## Mo(110)-(2×1) with 0.5 ML of O in threefold hollow sites, surface Mo atom (bonded to H, O and 10 Mo, and to O of the adsorbate; 1.1 Å below the adsorbate-free surface's top heavy atom) beside reacted acetylacetone (enol) (split into C5H7O2 (on Mo) and H (on Mo)), coverage 0.89 per nm²
r²SCAN on r²SCAN+rVV10 geometries results
remark: other products may be lower
ground-state q<sub>Bader</sub>(Mo): 0.67 e
QTAIM charge of Mo in the presence of the core hole, including the hole's charge: 0.21 e